DFT results

According to GGA-PBEsol, M-type LuTaO4 (space group C2/c, monoclinic) has a mean electron mass of 1.52 m_e.

At the mBEEF level, C1 Cl1 N1 (space group Pmmn, orthorhombic) (pressure: 1.5 GPa) shows a mean electron mass of 0.92 m_e.

According to optB88-vdW, Al3 As3 Ga3 P1 Sb2 (space group Cm, monoclinic) (+3% uniaxial deformation along [100]) (remark: doubtful) has a mean electron mass of 0.20 m_e.

At the TASK level, Na1 Sc1 Te2 (space group R-3m, rhombohedral) shows a mean electron mass of 0.63 m_e.

At the GGA-PBEsol level, Mg2BiSbN4 (space group Pmn21) shows a mean electron mass of 0.58 m_e.

According to rVV10, hexachlorobenzene (C6Cl6) (under biaxial strain of +1% in the (100) plane, other dimensions fixed) has a mean electron mass of 0.72 m_e.

According to r²SCAN, Br6 K2 Na1 U1 (space group Fm-3m, cubic) has a mean electron mass of 0.42 m_e.

At the r²SCAN+rVV10 level, S1 Se9 Sn4 Ti1 (space group P3m1, trigonal) (remark: doubtful) shows a mean electron mass of 0.43 m_e.